r2SCANh gives Ag2HfSO6 in R3 a theoretical bandgap of 2.02 eV.
vdW-DF3-opt1 gives Mo2Re2S7Se in P3m1 a theoretical bandgap of 0.00 eV.
r2SCAN+D3(BJ) gives Hf2ZrSnS8 in P2/m a theoretical bandgap of 0.68 eV.
HISS+SOC predicts that PdLaSi₂ in Cmcm (+2.25% biaxial strain parallel to (001)) has a theoretical bandgap of 0.00 eV.